DFT results

Ni at the metal/ceramic-type coincidence boundary joining Rh(111) to the Si-terminated (111) face of 3C-SiC, one solute atom per 0.75 nm², matched at 4:3 surface cells, rotated by 30°, SiC strained by 0.7% and 0.7% by RPBE (remark: not checked against measurements; an idealized interface, with no sites tried inside the SiC) -> solute segregation energy to the lowest-energy site from a substitutional site in bulk Rh (negative if bound) -0.08 eV
Sc-doped wurtzite ZnO with Sc on 12.5% of cation sites and charge-compensating vacancies on 6.25% of cation sites, stress-free, one quasi-random Zn39Sc6O48 cell, uniform polarization reversal through the layered hexagonal structure by HSE06 on r2SCAN+rVV10 geometries (remark: not checked against measurements) -> energy barrier for polarization reversal 59.4 meV per formula unit
a-In–Ga–Zn–O with cation ratio In:Ga:Zn = 5:1:3, H atom (neighbours Ga at 1.63 Å (which has 4 O), Zn at 1.72 Å (4 O); nearest O at 2.42 and 2.45 Å) at an O vacancy holding two H (charge 0; as two H on metals; the missing O was bonded to 2 In, 1 Ga and 1 Zn; nearest metals Zn at 2.1 Å, Ga at 2.1 Å, In at 2.2 Å, In at 2.3 Å and In at 3.4 Å) by LAK on r2SCAN geometries (remark: such values missed their lab check, which had only other elements; a learned potential made the glass) -> NQCC C_Q for ²H 0.077 MHz, electric field gradient asymmetry parameter 0.26
amorphous SiO2 surface bearing 1.4 free OH groups per square nanometer, etch step (*O)3SiF + HF(g) → (*O)2SiF2 + *OH (HF breaking the Si-O back bond, with a neighbouring group of the surface as the proton's relay), at the Si that starts bonded to F at 1.58, O at 1.63, O at 1.63 and O at 1.65 Å, whose 1.63 Å bond breaks, 1.45 nm² cell by HSE06-D3(BJ)//r2SCAN+rVV10 with a ωB97M-V cluster correction (remark: not checked against measurements; one patch of a glass that a learned potential made; one site of one small amorphous model; the surface is metastable, as it has a lower form) -> initial-state adsorption energy Ead (negative for binding) -0.55 eV
encounter complex for gas-phase conversion of SiF2(CH3)2 and Al(CH3)3 into SiF(CH3)3 and Al(CH3)2F by ligand exchange, singlet by ωB97M-V//ωB97X-D3(BJ) (remark: not checked against measurements) -> ΔH(298 K) relative to separated reactants -41.8 kJ mol⁻¹
SiO2 on Si0.75Ge0.25(001) biaxially strained to the Si lattice constant, Ge atom (bonded to 4 Si at 2.39 to 2.54 Å; 2.3 Å from the defect's centre; 0.5 Å into the Si0.75Ge0.25 from the interface) at a Ge vacancy (charge -1; spin moment 1 μB; 2.1 Å into the Si0.75Ge0.25 from the interface) in a stack by r2SCAN ΔSCF on HSE06 geometries (remark: atoms' shifts narrowly missed their lab check; one small model of the interface; the alloy is an ordered stand-in; the mean of any spin-split line) -> Ge 2p core-level shift relative to the same atom in the defect-free structure -0.58 eV
Ti3SiC2 in P63/mmc, Ta on Si's site by r²SCAN (remark: not checked against measurements) -> dissolution energy of Ta with elemental bulk Ta and Si as reference states 1.74 eV
bare Cu(100) slab, C atom (in CO; bonded to O, and to 4 Cu of the surface) of reacted W(CO)6 (split into C5O5W (on Cu) and CO (on Cu)), coverage 0.99 per nm² by r2SCAN ΔSCF on r2SCAN+rVV10 geometries (remark: its lab check passed, but had no case like this; other products may be lower) -> C 1s BE (vs. EF, one-point calibration to experiment) 285.39 eV